First-principles data

HISS+SOC run on Ge2SbTeSe2 (No. 6) (remark: doubtful: it includes the strain energy of another functional's geometry) finished: energy relative to the composition-weighted average of Ge2SbSe3 and Ge2SbTe3 in their P21/m forms = 16.93 meV atom⁻¹